{"compound": "bilayer of GaSe-type GaInTe2 (Te-In-Ga-Te from the bottom) on GaSe-type GaInTe2 (Te-Ga-In-Te from the bottom) sliding from AbbA BccB to AbbA CaaC stacking", "system": "sites lettered from the bottom, anions in capitals", "method": "rev-vdW-DF2", "remark": "the same calculation in r2SCAN+rVV10 missed its lab check; sensitive to the choice of valence shells", "shear DW width (FK model) [nm]": 3.53}
{"compound": "Ta at the Σ19 (331)[1-10] symmetric tilt grain boundary in fcc Cu", "system": "substituting for Cu, 3.59 solute atoms per nm²", "method": "LAK + Landauer transport", "remark": "the same calculation in r2SCAN missed its lab check on pure metals' clean boundaries; may not be converged", "ΔRA relative to the clean boundary [fΩ m²]": 0.341, "RA product [fΩ m²]": 0.604, "R̄ [%]": 41.1, "conductance per area from the Landauer formula [×10¹⁵ S/m²]": 0.6804}
{"compound": "splitting of adsorbed MoF6 into adsorbed MoF5 and one F adatom on the Si-terminated (112) face of tetragonal MoSi2 precovered with fluorine at an areal density of 14.5 atoms/nm²", "system": "1.24 nm² cell", "method": "optB88-vdW//rev-vdW-DF2", "remark": "the same calculation in rev-vdW-DF2 missed its lab check on clean surfaces' barriers; the surface itself rearranges; the layer rearranges into a lower form than its reference; an adsorbed state may be short-lived; it may split as it lands; the layer has a lower arrangement that the search missed; counts from the reactant's rearranged layer; the top may be too high, as its layer is in a higher form than the reactant's; may include a further rebuilding of the surface; no saddle was found on the path", "ΔE from the separately adsorbed products to the top of the proposed path [eV]": 0.57}
{"compound": "alpha-quartz silica", "system": "fluorine-nitrogen pair (F(i)–N(O)), net spin 1 μB at charge +1 and 0 μB at charge 0", "method": "HSE06 + one-dimensional multiphonon theory", "remark": "from an extrapolated curve; such values missed their lab check badly, and real capture can be far faster", "hole capture cross-section σp at room temperature via direct multiphonon emission, defect charge q = 0 before capture [cm²]": 7.1e-16, "hole capture cross-section σp at 150 K via direct multiphonon emission, defect charge q = 0 before capture [cm²]": 9.8e-16, "hole capture cross-section σp at 450 K via direct multiphonon emission, defect charge q = 0 before capture [cm²]": 5.8e-16, "Cp (300 K, direct multiphonon capture, defect charge q = 0 before capture) [cm³/s]": 4e-09, "activation energy of the hole capture cross section near 300 K for charge state 0 [eV]": -0.01}
{"compound": "Ir(111) with a quarter monolayer of O adsorbed at fcc hollows in a (2×2) pattern", "system": "surface Ir atom (bonded to O and 9 Ir, and to N of the adsorbate; 1.1 Å below the adsorbate-free surface's top heavy atom; one of 2 alike) beside intact adsorbed NH, coverage 0.98 per nm²", "method": "RPBE ΔSCF on r2SCAN+rVV10 geometries", "Ir 4f7/2 BE (vs. EF, one-point calibration to experiment) [eV]": 61.03, "Ir 4f7/2 chemical shift referenced to the substrate's own Ir 4f7/2 line [eV]": 0.22}
{"compound": "one zirconium atom on an unsupported, defect-free monolayer of GaSe", "method": "HSE06+rVV10 on r2SCAN+rVV10 geometries", "remark": "not checked against measurements; the atom pulls one of the sheet's from its place", "energy barrier for passing through the monolayer from the landing site [eV]": 2.02}
{"compound": "YAG (Y3Al5O12)", "space_group": "Ia-3d", "system": "Bi on Y's site", "method": "G0W0@r2SCAN + r2SCAN relaxation energies", "remark": "spin-orbit coupling matters here, and is left out; the host's gap may be too narrow; not converged with the cell's size; not checked against measurements", "(+2/+1) CTL above the VBM [eV]": 1.45, "(+1/0) CTL above the VBM [eV]": 1.77}
{"compound": "fragmentation of surface-bound Al(N(CH3)2)F into AlF and N(CH3)2 adsorbates on the aluminum-terminated (10-11) facet of Ni2Al3", "method": "rev-vdW-DF2", "remark": "this method puts whole depositions too far uphill", "reaction energy with each species adsorbed separately [eV]": -0.21}
{"compound": "3C-silicon carbide", "space_group": "F-43m, no. 216", "system": "platinum replacing silicon, in its lowest form at each charge", "method": "hybrid DFT (HSE06)", "remark": "not checked against measurements", "change in charged-state formation energy at EF = VBM, q = +1, hydrostatic ΔV/V = -1.5% [meV]": 130, "change in charged-state formation energy at EF = VBM, q = +1, hydrostatic ΔV/V = +1.5% [meV]": -124, "ΔEf at -2% biaxial strain in the (001) plane, lowest-energy defect orientation, q = +1, EF = E_VBM [meV]": 158, "ΔEf at +2% biaxial strain in the (001) plane, lowest-energy defect orientation, q = +1, EF = E_VBM [meV]": -144, "change in defect formation energy at -1% strain under uniaxial stress along [110] for charge state +1, most favorable orientation, Fermi level at the VBM [meV]": 89, "change in defect formation energy at +1% strain under uniaxial stress along [110] for charge state +1, most favorable orientation, Fermi level at the VBM [meV]": -62}
{"compound": "reaction Co(acac)2* → Co(acac)* + acac* on Si-terminated CoSi2(111) precovered with 16.1 Si per nm²", "system": "1.49 nm² cell, acac: acetylacetonate", "method": "rev-vdW-DF2", "remark": "the barrier may be too high, as the path starts above the reactants' lowest state; the program warned about an electronic state", "breaking Co-O bond distance at the TS [Å]": 2.19, "rigid-slab imaginary frequency at the first-order saddle point, given as a positive number [1/cm]": 40, "net adsorbate charge at the transition state from Bader analysis [e]": -1.24, "zero-point vibrational energy correction to the forward reaction barrier [eV]": -0.04}
{"compound": "clean a-InGaZnO4 surface", "system": "etch step *GaCl + *O + HCl(g) → *GaCl-Cl + *O-H (HCl splitting its H-Cl bond; once the site has reacted with 1 HCl), at a site with one Ga that starts bonded to O at 1.82, O at 1.85, O at 1.87 and Cl at 2.14 Å, 1.16 nm² cell", "method": "r2SCAN+rVV10", "remark": "not checked against measurements; one patch of a glass that a learned potential made", "E_ads = E(surface + reactant) − E(surface) − E(reactant) [eV]": -0.80}
{"compound": "wurtzite ZnO", "space_group": "P63mc", "system": "Cu on Zn's site next to Si on Zn's site, in its lowest form at each charge", "method": "HSEsol", "remark": "not checked against measurements", "(+2/+1) CTL above the VBM [eV]": 1.75, "rate of change with pressure of ET − EV for the (+2/+1) level [meV/GPa]": -7, "pressure coefficient of EC − ε(+2/+1) [meV/GPa]": 21}
{"compound": "NO on CO-precovered Rh(111) (9.9 CO/nm²)", "system": "1.01 nm² cell", "method": "rev-vdW-DF2", "remark": "this method missed its lab check on clean surfaces", "chemisorption or physisorption energy (negative if bound) [eV]": -2.09, "change in E_ads with respect to the pristine surface (positive = less strongly bound) [eV]": 0.59}
{"compound": "amorphous In-Ga-Zn oxide (In:Ga:Zn = 4:1:1)", "system": "O atom (neighbours Ga at 1.82 Å (which has 4 O), In at 2.08 Å (5 O), In at 2.11 Å (4 O); 2.57 Å from the defect) at an O vacancy (charge 0; the missing O was bonded to 2 In and 1 Ga; nearest metals In at 1.3 Å, In at 1.9 Å, Ga at 2.6 Å, Zn at 3.1 Å and In at 3.9 Å)", "method": "HSE06 ΔSCF on r2SCAN geometries", "remark": "not checked against measurements; a learned potential made the glass", "O 1s XPS binding energy shift vs. the mean over O atoms in the defect-free film [eV]": -0.06}
{"compound": "m-hafnium oxide", "system": "copper-aluminum pair (Cu(i)–Al(Hf)), charge -2, atom: Al with 5 O at 1.86 to 1.99 Å and 1 Cu at 2.56 Å, part of the defect", "method": "r2SCAN ΔSCF", "remark": "such values missed their lab check, which had only other elements", "Al 2p BE shift referenced to the aluminum-on-hafnium defect with charge -1 [eV]": -0.21, "Al 2p initial-state CLS vs. Al_Hf (q = -1) [eV]": -0.14, "core-hole screening contribution to the Al 2p binding-energy shift with respect to substitutional Al_Hf with charge -1 [eV]": -0.07}
{"compound": "Ga3AlP4", "space_group": "P-43m, no. 215", "system": "erbium replacing gallium, an ordered alloy, with the pure elements as reservoirs", "method": "r2SCAN with HSE06 band edges", "remark": "the guest's 4f shell is frozen; not checked against measurements", "formation energy for EF in the middle of the band gap [eV]": -0.28, "lowest-formation-energy charge state at midgap [e]": 0.00}
{"compound": "monoclinic zirconia", "system": "scandium-niobium pair (Sc(Zr)–Nb(Zr)), charge -1, spin 1/2, about C1 symmetry, nucleus: Zr with 7 O at 2.04 to 2.29 Å, 3.41 Å from the atom with the most spin", "method": "PBEsol on HSE06 geometries", "remark": "not checked against measurements", "CQ(⁹¹Zr) [MHz]": -23.6}
{"compound": "silicon vacancy with 3 added hydrogen atoms near the interface of Si3N4 on silicon(001)", "system": "3.8 Å into the Si from interface 1", "method": "hybrid DFT (HSE06)", "remark": "one site in one model; the defect moves or rebonds away from this site; includes a wider rearrangement of the stack; not checked against measurements", "dissociation energy into 3 free H atoms, Fermi level at the CBM of Si [eV]": 8.40}
{"compound": "MgZn3Se4", "space_group": "P-43m, no. 215", "system": "phosphorus replacing magnesium, an ordered alloy, with the pure elements as reservoirs", "method": "rev-vdW-DF2 with HSE06 band edges", "remark": "not checked against measurements", "formation energy for EF in the middle of the band gap [eV]": 4.06, "lowest-formation-energy charge state at midgap [e]": 1}
{"compound": "In-Zn-O in the amorphous phase (In:Zn at. ratio 1:5)", "system": "O atom (bonded to 1 In and 3 Zn at 1.95 to 2.21 Å), defect-free, quenched sample 4", "method": "DFT (r2SCAN)", "remark": "such values missed their lab check; a learned potential made the glass", "C_Q(¹⁷O) [MHz]": 2.78, "quadrupolar asymmetry parameter ηQ": 0.22}
{"compound": "Y substituting for Hf paired with an O vacancy at the 180° domain wall on (100) in polar orthorhombic (Pca2₁) HfO2", "system": "with the tetragonal pattern reversed and the polar layers in register, charge +1, defect at (0, 0, 0) and (-0.25, -0.25, -0.25) of the non-polar parent's cell, 3-fold O site, one defect per 51 Å² of wall, wall moving with oxygen crossing the cation plane", "method": "r2SCAN on r2SCAN+rVV10 geometries", "remark": "not checked against measurements", "energy barrier for moving the defect-free domain wall over the same wall area [eV]": 0.090}
{"compound": "a-HfO2/a-In2O3 stack", "system": "O atom (bonded to 1 H at 1.05 Å, 2 Hf at 2.15 Å and 1 In at 2.26 Å; bonded to the added H; 1.7 Å into the amorphous HfO2 from the interface) at Al on In's site with added H (charge +1; 1.0 Å into the amorphous HfO2 from the interface) in a stack", "method": "r2SCAN ΔSCF on HSE06 geometries", "remark": "atoms' shifts narrowly missed their lab check; one small model of the interface; includes this model's interface dipole", "O 1s binding energy shift relative to the average inside the defect-free amorphous In2O3 [eV]": 1.16}
{"compound": "Zn4SeS3", "space_group": "P-43m, no. 215", "system": "rhenium replacing zinc, an ordered alloy", "method": "DFT (r2SCAN)", "remark": "this charge state isn't settled", "net atomic charge of Re from Bader analysis, defect charge state 0 [e]": 0.87}
{"compound": "protolytic elimination of HCl from TaCl4F + HF to form TaCl3F2 in the gas phase", "method": "transition-state theory with Eckart tunneling on PBE0-D3(BJ)//ωB97X-D3(BJ)", "remark": "the same calculation in ωB97M-V missed its lab check on rates; overstated, as the saddle lies below the reactants", "log10(k∞/cm³ molecule⁻¹ s⁻¹) at 100 °C": -12.5, "log10(k∞/cm³ molecule⁻¹ s⁻¹) at 200 °C": -12.6, "log10(k∞/cm³ molecule⁻¹ s⁻¹) at 300 °C": -12.6, "log10(k∞/cm³ molecule⁻¹ s⁻¹) at 400 °C": -12.5}